β-gallia, vanadium-on-gallium substitution, Ga site surrounded by 6 O atoms averaging 2.00 Å away, m_tot(q = +2) = 0 μB, m_tot(q = +1) = 1 μB, q = +2 not in its ground-state configuration by HSE06 (remark: such values missed their lab check) → reorganization energy in charge state +2, from the optimized geometry of charge state +1 1.08 eV, S_HR in charge state +2, from the geometry of charge state +1 29, energy of the effective phonon mode at charge +2, 1D configuration coordinate for the +2/+1 transition 32 meV, reorganization energy in charge state +1, from the optimized geometry of charge state +2 1.25 eV, S_HR in charge state +1, from the geometry of charge state +2 34, energy of the effective phonon mode at charge +1, 1D configuration coordinate for the +2/+1 transition 32 meV
4H-silicon carbide, Al_{Si}-Ge_{Si} complex, at two h-type Si lattice sites, spin moment 1 μB in the 0 charge state and 0 μB in the -1 charge state by DD-r2SCAN (remark: the pair isn't bound at some charges; such values missed their lab check) → reorganization energy in charge state 0, from the optimized geometry of charge state -1 0.15 eV, S_HR in charge state 0, from the geometry of charge state -1 2.0, energy of the effective phonon mode at charge 0, 1D configuration coordinate for the 0/-1 transition 51 meV, reorganization energy in charge state -1, from the optimized geometry of charge state 0 0.21 eV, S_HR in charge state -1, from the geometry of charge state 0 2.5, energy of the effective phonon mode at charge -1, 1D configuration coordinate for the 0/-1 transition 65 meV
zinc-blende aluminum arsenide (F-43m, no. 216), O_{As}, overall spin moment 0 μB when the defect charge is +1, 1 μB when it is 0 by DD-r2SCAN (remark: such values missed their lab check) → reorganization energy in charge state +1, from the optimized geometry of charge state 0 0.56 eV, S_HR in charge state +1, from the geometry of charge state 0 24, energy of the effective phonon mode at charge +1, 1D configuration coordinate for the +1/0 transition 23 meV, reorganization energy in charge state 0, from the optimized geometry of charge state +1 0.42 eV, S_HR in charge state 0, from the geometry of charge state +1 16, energy of the effective phonon mode at charge 0, 1D configuration coordinate for the +1/0 transition 25 meV
wurtzite gallium(III) nitride, F_{N}-Mn_{Ga} complex, overall spin moment 4 μB when the defect charge is 0, 5 μB when it is -1 by HISS (remark: one charge is never the lowest (negative U); may be a broken-symmetry spin state; it has rearranged away from the named sites; such values missed their lab check) → reorganization energy in charge state 0, from the optimized geometry of charge state -1 1.47 eV, S_HR in charge state 0, from the geometry of charge state -1 66, energy of the effective phonon mode at charge 0, 1D configuration coordinate for the 0/-1 transition 21 meV, reorganization energy in charge state -1, from the optimized geometry of charge state 0 1.06 eV, S_HR in charge state -1, from the geometry of charge state 0 43, energy of the effective phonon mode at charge -1, 1D configuration coordinate for the 0/-1 transition 22 meV
silicon-I, Bi_{Si}-F_{i} complex, overall spin moment 0 μB when the defect charge is +2, 1 μB when it is +1 by HSE06 (remark: one charge is never the lowest (negative U); the pair isn't bound at some charges; from an extrapolated curve; such values missed their lab check) → reorganization energy in charge state +1, from the optimized geometry of charge state +2 0.08 eV, S_HR in charge state +1, from the geometry of charge state +2 6.0
cubic yttrium(III) oxide (Ia-3, no. 206), O_{i}, overall spin moment 1 μB when the defect charge is +1, 0 μB when it is 0 by r2SCAN (remark: from an extrapolated curve; such values missed their lab check) → reorganization energy in charge state +1, from the optimized geometry of charge state 0 0.85 eV, S_HR in charge state +1, from the geometry of charge state 0 33
zincite (zinc(II) oxide), Si_{Zn}-V_{O} complex, overall spin moment 1 μB when the defect charge is +3, 0 μB when it is +2 by DD-r2SCAN (remark: one charge is never the lowest (negative U); the pair isn't bound at some charges; such values missed their lab check) → reorganization energy in charge state +3, from the optimized geometry of charge state +2 1.12 eV, S_HR in charge state +3, from the geometry of charge state +2 60, energy of the effective phonon mode at charge +3, 1D configuration coordinate for the +3/+2 transition 16 meV, reorganization energy in charge state +2, from the optimized geometry of charge state +3 0.99 eV, S_HR in charge state +2, from the geometry of charge state +3 39, energy of the effective phonon mode at charge +2, 1D configuration coordinate for the +3/+2 transition 22 meV
2H-aluminum nitride, Cl_{N}, overall spin moment 0 μB when the defect charge is +2, 1 μB when it is +1 by HISS (remark: such values missed their lab check) → reorganization energy in charge state +2, from the optimized geometry of charge state +1 1.50 eV, S_HR in charge state +2, from the geometry of charge state +1 25, energy of the effective phonon mode at charge +2, 1D configuration coordinate for the +2/+1 transition 55 meV, energy of the effective phonon mode at charge +1, 1D configuration coordinate for the +2/+1 transition 59 meV, FWHM at 0 K of the luminescence from hole capture by a centre of charge +1 0.71 eV
monoclinic hafnium dioxide (P21/c, no. 14), C_{O}-La_{Hf} complex, O site in a shell of 4 Hf, mean radius 2.20 Å, charge states 0 and -1 with net moments of 1 μB and 0 μB respectively by HSE06 (remark: such values missed their lab check) → reorganization energy in charge state 0, from the optimized geometry of charge state -1 1.15 eV, S_HR in charge state 0, from the geometry of charge state -1 31, energy of the effective phonon mode at charge 0, 1D configuration coordinate for the 0/-1 transition 31 meV, reorganization energy in charge state -1, from the optimized geometry of charge state 0 1.12 eV, S_HR in charge state -1, from the geometry of charge state 0 32, energy of the effective phonon mode at charge -1, 1D configuration coordinate for the 0/-1 transition 29 meV
alpha-quartz SiO2 (P3221), Zr on Si's site next to a vacancy of O, net spin 0 μB at charge 0 and 1 μB at charge -1 by HISS (remark: such values missed their lab check) → reorganization energy in charge state 0, from the optimized geometry of charge state -1 1.12 eV, S_HR in charge state 0, from the geometry of charge state -1 25, energy of the effective phonon mode at charge 0, 1D configuration coordinate for the 0/-1 transition 35 meV, reorganization energy in charge state -1, from the optimized geometry of charge state 0 1.10 eV, S_HR in charge state -1, from the geometry of charge state 0 25, energy of the effective phonon mode at charge -1, 1D configuration coordinate for the 0/-1 transition 35 meV
rutile germanium oxide (P42/mnm, no. 136), vanadium-on-germanium substitution, overall spin moment 0 μB when the defect charge is +1, 1 μB when it is 0 by r2SCAN (remark: such values missed their lab check) → reorganization energy in charge state +1, from the optimized geometry of charge state 0 0.74 eV, S_HR in charge state +1, from the geometry of charge state 0 11, energy of the effective phonon mode at charge +1, 1D configuration coordinate for the +1/0 transition 59 meV, reorganization energy in charge state 0, from the optimized geometry of charge state +1 0.77 eV, S_HR in charge state 0, from the geometry of charge state +1 11, energy of the effective phonon mode at charge 0, 1D configuration coordinate for the +1/0 transition 60 meV
cubic calcium fluoride (CaF2) (Fm-3m, no. 225), O_{F}, overall spin moment 0 μB when the defect charge is +1, 1 μB when it is 0 by r2SCAN (remark: such values missed their lab check) → reorganization energy in charge state 0, from the optimized geometry of charge state +1 5.19 eV